Compound & Symmetry & Method & Calculated electronic band gap [eV] \\
\hline
Ge2Nb2O7 & C2/m, no. 12 & r²SCAN & 2.19 \\